Within r²SCAN, a substitutional Sn impurity at the Te site (SnTe) in stannite Cu2GeTe4Zn (1 in every 16 substituted) is found to have a lattice constant a of 6.013 Å, a lattice constant c of 12.03 Å, a mean distance from the doped site to its 4 nearest neighbours of 2.623 Å and a change in volume per atom of -0.134 %.
Within GGA-PBEsol, a substitutional Fe impurity at the Hf site (FeHf) in AlB2-type hafnium diboride in P6/mmm, hexagonal (1 in every 8 substituted) is found to have a spin polarisation near the Fermi level of -9.75 %.
H8Hf3Se4Zr in R3m, rhombohedral was studied in PET-OMAD-S (machine-learned potential), where its volume equals 11.7 Å³ per atom.
Au2Cu3La2Pt in Cm, monoclinic was studied in PET-MAD-S 1.6 (machine-learned potential), where its volume equals 19.7 Å³ per atom.